Computed values

[r2SCAN+rVV10] ThCu2P2 [P-3m1]: magnetic moment per atom = 0.0 μB/atom